Task: estimate the r²SCAN+D3(BJ) result for a sheet of InGaSeTe (two layers, turned 180°, Te over a hollow) (remark: doubtful).
Answer: electron affinity 4.4 eV

Task: estimate the PBE+D3+SOC result for an atomically thin sheet of Ga2SeS (bilayer, 180° twist, S on top of Se) (remark: doubtful).
Answer: electron affinity 3.7 eV

Task: estimate the r²SCAN result for a sheet of CdI2 (two layers, parallel, I over Cd).
Answer: electron affinity 3.9 eV

Q: What does GGA-PBE give for an atomically thin sheet of GaInO2 (2L, parallel orientation, O eclipsing O) (remark: doubtful: the smearing may have much effect on the result)?
A: The electron affinity is 7.1 eV.